First-principles data

At the r²SCAN+rVV10 level, UTe2I2 (space group C2/m) shows a density of 6.41 g/cm³, an energy above competing phases of 7 meV/atom and a cohesive energy of 3.66 eV/atom.

At the r²SCAN+U level, MnTiF6 (space group R-3) shows a density of 3.22 g/cm³ and an energy above competing phases of -68 meV/atom. Experiment gives MnTiF6 (VF3 type, R-3c) a density of 3.09 g/cm³ (powder, X-ray density).

At the r2SCAN level, Cs2Ag2F13 (space group P-1) shows a density of 4.08 g/cm³, an energy above competing phases of 45 meV/atom and a cohesive energy of 2.49 eV/atom.

According to r2SCAN, Na2TaNbO6 (space group R3) has a density of 5.81 g/cm³, an energy above competing phases of 4 meV/atom and a cohesive energy of 6.17 eV/atom.

According to r²SCAN+rVV10, KFe2Se2 (space group C2/m) has a density of 4.91 g/cm³, an energy above competing phases of 61 meV/atom, a cohesive energy of 3.90 eV/atom and a states at Fermi level of 0.19 per eV per atom.

At the r2SCAN level, MgTa4C5 (space group I4/mmm) shows a density of 12.04 g/cm³, a cohesive energy of 7.62 eV/atom and a states at Fermi level of 0.24 per eV per atom.

At the r²SCAN+U level, BiFeO4 (space group P21212) shows a density of 7.65 g/cm³ and an energy above competing phases of 49 meV/atom.

According to r²SCAN+rVV10, Ca5Ga2As6 (space group Pbam) has a density of 4.28 g/cm³, an energy above competing phases of -20 meV/atom and a cohesive energy of 3.87 eV/atom. As measured, it has a density of 4.11 g/cm³ (orthorhombic, directly measured).

At the r²SCAN+U level, Cs2FeF6 (space group I4/mmm) shows a density of 4.01 g/cm³ and an energy above competing phases of -36 meV/atom.

According to r2SCAN, Ca2FeO4 (space group I4/mmm) has a density of 4.07 g/cm³, a cohesive energy of 5.43 eV/atom and a states at Fermi level of 0.111 per eV per atom.

According to PBE, SrZrSe3 (space group Pnma) has a density of 5.23 g/cm³, an energy above competing phases of 28 meV/atom and a cohesive energy of 4.75 eV/atom.

At the r2SCAN level, KDy2NiO5 (space group C2/m) shows a density of 7.15 g/cm³, an energy above competing phases of 27 meV/atom and a states at Fermi level of 0.05 per eV per atom.

According to r²SCAN+rVV10, Rb3TbI6 (space group C2) has a density of 3.80 g/cm³ and an energy above competing phases of 50 meV/atom.

According to r²SCAN+rVV10, Na6SbOI (space group F-43m) has a density of 2.99 g/cm³, an energy above competing phases of 70 meV/atom and a cohesive energy of 2.53 eV/atom.

At the r2SCAN level, RbLiSi2 (space group Fd-3m) shows a density of 2.15 g/cm³ and a cohesive energy of 3.04 eV/atom.

According to r2SCAN, K5ScO2F4 (space group P-3m1) has a density of 2.98 g/cm³ and a cohesive energy of 4.35 eV/atom.

At the r²SCAN+D4 level, (C6H4O2)(Cl2) (space group P-1) shows a density of 1.54 g/cm³ and an energy above competing phases of 409 meV/atom.

At the r2SCAN level, RbCdHfF7 (space group Cmcm) shows a density of 5.28 g/cm³, an energy above competing phases of -4 meV/atom and a cohesive energy of 4.89 eV/atom.

According to r2SCAN, MgCo2S4 (space group Fd-3m) has a density of 3.87 g/cm³, an energy above competing phases of 71 meV/atom and a cohesive energy of 4.06 eV/atom.

According to r2SCAN, NaPN2 (space group Pna21) has a density of 3.15 g/cm³, an energy above competing phases of 19 meV/atom and a cohesive energy of 4.30 eV/atom.

At the r2SCAN level, Li2CdGeO4 (space group Pmn21) shows a density of 4.70 g/cm³, an energy above competing phases of -23 meV/atom and a cohesive energy of 4.37 eV/atom.

According to HSE06, Be2CdAs2 (space group P-3m1) has a density of 5.55 g/cm³.

At the r2SCAN level, GdScF6 (space group Fm-3m) shows a density of 3.45 g/cm³, an energy above competing phases of 72 meV/atom and a cohesive energy of 5.93 eV/atom.

At the PBE level, La4Pt3Si2Te2 (space group Imm2) shows a density of 8.60 g/cm³, a cohesive energy of 5.58 eV/atom and a states at Fermi level of 0.28 per eV per atom.

At the r2SCAN level, BaMn2Ge2 (space group I4/mmm) shows a density of 5.94 g/cm³, an energy above competing phases of -68 meV/atom, a cohesive energy of 3.74 eV/atom and a states at Fermi level of 0.18 per eV per atom.

At the r²SCAN+rVV10 level, CsTaSe3 (space group P63/mmc) shows a density of 6.14 g/cm³, an energy above competing phases of 16 meV/atom, a cohesive energy of 4.58 eV/atom and a states at Fermi level of 0.31 per eV per atom.

According to r2SCAN, Y4Rh7Ge6 (space group Im-3m) has a density of 8.60 g/cm³, an energy above competing phases of -37 meV/atom, a cohesive energy of 5.58 eV/atom and a states at Fermi level of 0.51 per eV per atom.

At the PBE level, AgSeS8 (space group C2) shows a density of 2.26 g/cm³, an energy above competing phases of 34 meV/atom and a cohesive energy of 2.94 eV/atom.

At the r2SCAN level, antiperovskite Mn4N shows a density of 6.19 g/cm³, an energy above competing phases of -17 meV/atom, a cohesive energy of 3.85 eV/atom and a states at Fermi level of 0.44 per eV per atom. Measurements on Mn4N (Pm-3m) find a density of 6.789 g/cm³ (X-ray density).

At the r2SCAN level, SrZn2P2 (space group P-3m1) shows a density of 4.55 g/cm³, an energy above competing phases of -98 meV/atom and a cohesive energy of 3.14 eV/atom.

According to r²SCAN+D4, SiH2Cl2 (space group Cmcm) has a density of 1.60 g/cm³ and an energy above competing phases of 1 meV/atom.

At the r²SCAN+U level, Sr2LaFe3O9 (space group P-3c1) shows a density of 5.95 g/cm³ and an energy above competing phases of -2 meV/atom.